First-principles data

Within DFT-PBEsol, Ti2Ni2GeSi (space group Pmc21) (remark: without LO-TO splitting) is found to have a highest-frequency Γ mode without LO–TO splitting of 429 cm⁻¹.

HfZr2Ag (space group P4/mmm, tetragonal) was studied in DFT-PBEsol (remark: without LO-TO splitting), where its highest-frequency Γ mode without LO–TO splitting equals 181 cm⁻¹.

Fe5Co3Pd2 (space group P4/mmm, tetragonal) was studied in PET-OMat-S (machine-learned potential) (remark: without LO-TO splitting), where its highest-frequency Γ mode without LO–TO splitting equals 268 cm⁻¹.

Within MEAM (force field), Ti6Ni7 (space group R-3m, rhombohedral) (remark: without LO-TO splitting) is found to have a highest-frequency Γ mode without LO–TO splitting of 349 cm⁻¹.

Within DFT-PBEsol, TiNb2As (space group I-4) (remark: without LO-TO splitting) is found to have a highest-frequency Γ mode without LO–TO splitting of 300 cm⁻¹.

Within PET-OMat-S (machine-learned potential), Nb6Mn7 (space group R-3m, rhombohedral) (remark: without LO-TO splitting) is found to have a highest-frequency Γ mode without LO–TO splitting of 284 cm⁻¹.

Ta3In2Se6 (space group R32, rhombohedral) was studied in DFT-PBEsol (remark: without LO-TO splitting), where its highest-frequency Γ mode without LO–TO splitting equals 255 cm⁻¹.

Ni8Sb (space group I4/mmm, tetragonal) was studied in DFT-PBEsol (remark: without LO-TO splitting), where its highest-frequency Γ mode without LO–TO splitting equals 279 cm⁻¹.